Simulation summary

amorphous InGaO_x (In/Ga = 1/5), Ga atom (with a share of the trapped electrons; neighbours O at 1.88, 1.96, 2.02 and 2.06 Å; nearest metal Ga at 2.63 Å; 1.71 Å from the defect) at an O vacancy (charge 0; the missing O was bonded to 3 Ga; nearest metals Ga at 1.5 Å, Ga at 1.7 Å, Ga at 1.9 Å, Ga at 3.6 Å and Ga at 3.6 Å)
functional: LAK ΔSCF on r2SCAN geometries
remark: not checked against measurements; a learned potential made the glass
Ga 2p chemical shift in binding energy, referenced to the average of all Ga sites in the defect-free film: -0.42 eV

a-InGaZnO (In:Ga:Zn = 3:2:1), Ga atom (neighbours O at 1.85, 1.87, 1.99 and 2.26 Å; H at 1.57 Å; nearest metal Ga at 3.12 Å; 1.57 Å from the defect) at an O vacancy holding one H (charge -1; as H on metal; the missing O was bonded to 1 In, 2 Ga and 1 Zn; nearest metals Ga at 1.8 Å, Ga at 2.2 Å, In at 2.5 Å, Ga at 3.0 Å and Zn at 3.2 Å)
functional: HSE06 ΔSCF on r2SCAN geometries
remark: not checked against measurements; a learned potential made the glass; it may ionize in a larger cell; metals trap two of the electrons, and in HSE06 such forms are almost never as stable as charge +1; includes a lasting rearrangement of the glass; without the cell's charged background, about 0.2 eV higher per unit of positive charge
Ga 2p chemical shift in binding energy, referenced to the average of all Ga sites in the defect-free film: -0.09 eV

amorphous InGaO_x (In/Ga = 2/1), Ga atom (with a share of the trapped electrons; neighbours O at 1.90, 1.96, 2.02 and 2.07 Å; nearest metal In at 2.71 Å; 4.5 Å from the defect) at interstitial H (charge -1; as a hydroxyl; nearest metals Ga at 2.3 Å, Ga at 2.4 Å, In at 2.6 Å, In at 2.8 Å and Ga at 3.0 Å)
functional: LAK ΔSCF on r2SCAN geometries
remark: not checked against measurements; a learned potential made the glass; it may ionize in a larger cell; metals trap two of the electrons, and in HSE06 such forms are almost never as stable as charge +1; includes a lasting rearrangement of the glass; without the cell's charged background, about 0.2 eV higher per unit of positive charge
Ga 2p chemical shift in binding energy, referenced to the average of all Ga sites in the defect-free film: -0.49 eV

amorphous GaZnO_x (Ga/Zn = 5/1), Ga atom (neighbours O at 1.82, 1.84, 1.86 and 1.87 Å; nearest metal Zn at 2.76 Å; 3.96 Å from the defect) at an O vacancy (charge +2; the missing O was bonded to 2 Ga and 1 Zn; nearest metals Zn at 2.2 Å, Ga at 2.4 Å, Ga at 2.9 Å, Zn at 3.3 Å and Ga at 3.3 Å)
functional: HSE06 ΔSCF on r2SCAN geometries
remark: not checked against measurements; a learned potential made the glass; includes a lasting rearrangement of the glass; without the cell's charged background, about 0.2 eV higher per unit of positive charge
Ga 2p chemical shift in binding energy, referenced to the average of all Ga sites in the defect-free film: 0.25 eV

amorphous In-Ga-Zn oxide (In:Ga:Zn = 1:4:1), Ga atom (neighbours O at 1.84, 1.86 and 1.89 Å; H at 1.59 Å; nearest metal Ga at 3.06 Å; 1.59 Å from the defect) at an O vacancy holding one H (charge -1; as H on metal; the missing O was bonded to 1 In and 3 Ga; nearest metals Ga at 1.8 Å, Ga at 2.0 Å, In at 2.5 Å, Ga at 2.5 Å and Ga at 3.1 Å)
functional: LAK ΔSCF on r2SCAN geometries
remark: not checked against measurements; a learned potential made the glass; metals trap two of the electrons, and in HSE06 such forms are almost never as stable as charge +1; without the cell's charged background, about 0.2 eV higher per unit of positive charge
Ga 2p chemical shift in binding energy, referenced to the average of all Ga sites in the defect-free film: -0.09 eV

a-InGaZnO (In:Ga:Zn = 2:1:1), Ga atom (neighbours O at 1.80, 1.83, 1.86 and 1.87 Å; nearest metal Zn at 3.13 Å; 2.27 Å from the defect) at interstitial H (charge +1; as a hydroxyl; nearest metals Ga at 2.3 Å, In at 2.6 Å, In at 2.8 Å, Ga at 3.1 Å and In at 3.2 Å)
functional: HSE06 ΔSCF on r2SCAN geometries
remark: not checked against measurements; a learned potential made the glass; includes a lasting rearrangement of the glass; without the cell's charged background, about 0.2 eV higher per unit of positive charge
Ga 2p chemical shift in binding energy, referenced to the average of all Ga sites in the defect-free film: -0.04 eV

Ga2O3 with an amorphous structure, Ga atom (neighbours O at 1.91, 1.91, 1.96 and 2.01 Å; H at 1.57 Å; nearest metal Ga at 2.77 Å; 1.57 Å from the defect) at an O vacancy with one H 2.1 Å away (charge -1; as H on metal; the missing O was bonded to 3 Ga; the metals nearest to the vacant site are Ga at 1.4 Å, Ga at 1.6 Å, Ga at 2.2 Å, Ga at 3.2 Å and Ga at 3.6 Å)
functional: r2SCAN ΔSCF
remark: not checked against measurements; a learned potential made the glass; metals trap two of the electrons; without the cell's charged background, about 0.2 eV higher per unit of positive charge
Ga 2p chemical shift in binding energy, referenced to the average of all Ga sites in the defect-free film: -0.39 eV

amorphous GaZnO_x (Ga/Zn = 2/1), nearest metal to an H on metal at an O vacancy holding one H (charge +1)
functional: LAK ΔSCF on r2SCAN geometries
remark: not checked against measurements; a learned potential made the glass; without the cell's charged background, about 0.2 eV higher per unit of positive charge; some sites include a lasting rearrangement of the glass
site-averaged Ga 2p CLS (23 Ga sites, site BE minus mean Ga BE in the defect-free film): 0.07 eV
Ga 2p CLS (min. of 23 Ga sites, site BE minus average Ga BE in the defect-free film): -0.97 eV
highest Ga 2p core-level shift among 23 Ga sites, relative to the mean Ga 2p binding energy of the defect-free film: 0.66 eV
Ga 2p XPS binding energy shift from the gallium average of the defect-free film, mean of the 18 sites coordinated to 3 O and 1 H: 0.14 eV
Ga 2p XPS binding energy shift from the gallium average of the defect-free film, mean of the 5 sites coordinated to 4 O and 1 H: -0.17 eV